Calculated properties

[HSE06 hybrid DFT] ordered GaAs0.25P0.75 [P-43m] (remark: doubtful: it includes the strain energy of another functional's geometry): energy relative to the composition-weighted average of GaP and GaAs in their F-43m forms = 5.886 meV per atom
[DFT-LDA] CuAu-ordered GaAs0.5P0.5: energy relative to the composition-weighted average of GaP and GaAs in their F-43m forms = 7.675 meV per atom
[SCAN] ordered GaAs0.75P0.25 [P-43m]: energy relative to the composition-weighted average of GaP and GaAs in their F-43m forms = 6.061 meV per atom